Relaxed structures from a DFT study of the aqueous cleavage of the Ge-Si bond of GeH2(OH)-SiH3 (a cluster model of SiGe) by F⁻; 3 further explicit waters

They can include metastable forms and fragments. Learned potentials proposed many of the starting structures.

An intermediate (1 F, 1 Ge, 12 H, 4 O and 1 Si atoms, charge -1, singlet), relaxed in B3LYP-D4 in a continuum of water:
19
pbc="F F F"
O -1.308 1.977 0.811
Ge -0.756 0.186 1.34
Si 1.607 0.365 1.079
F -0.179 -1.901 1.748
O -0.538 1.948 -1.751
O 0.032 -0.71 -2.539
O 0.022 -2.819 -0.655
H -0.852 2.659 1.327
H -1.649 -0.454 0.27
H -1.327 0.19 2.77
H 2.283 0.006 2.354
H 2.021 1.752 0.724
H 2.105 -0.544 0.017
H -1.281 2.242 -2.297
H -0.857 2.037 -0.808
H 0.003 -1.361 -1.802
H -0.185 0.166 -2.153
H 0.892 -3.238 -0.728
H -0.033 -2.5 0.293
